Cs3BP2 (C2/c), (110) surface, 6.6 Å film by DFT (r2SCAN) => valence band maximum below the vacuum level 2.3 eV
nickel germanide (NiGe) (P4/nmm), (001) slab, 19.2 Å film by OFR2 (remark: doubtful: it includes the strain energy of another functional's geometry) => surface energy per unit area 1.4 J/m^2
Hf3S2SeTe3 (P31m), 2D slab, 2 layers by r2SCAN+rVV10 => theoretical minimum direct band gap 0.884 eV
Y2PdAg intermetallic (P4/mmm) by DFT (r2SCAN) => average DOS within approximately ±0.2 eV of the Fermi level 0.723 states/eV per atom, average band velocity magnitude at EF 5.200 10⁵ m/s
SrMgAl3 intermetallic (I-4m2), neutral interstitial magnesium, 45-atom cell, from the pure elements by MACE-MPA-0 (machine-learned potential) => E_form 1.8 eV
CuBC4N4 (P-43m), carbon-site antimony, 1 in 16 by DFT (PBEsol) (remark: doubtful) => net spin magnetization integrated over the cell 0.334 Bohr magnetons, maximum local spin moment 0.075 Bohr magnetons
gold gallium telluride (Au2GaTe3) (Cc), tellurium-site bromine (site 3 of 3), 1 in 18 by optB88-vdW (remark: doubtful: it includes the strain energy of another functional's geometry) => substitutional energy -0.7 eV
In4GaP5 (I-4), (100) surface, 13.7 Å film by DFT (PBEsol) => surface energy per unit area 1.0 J/m^2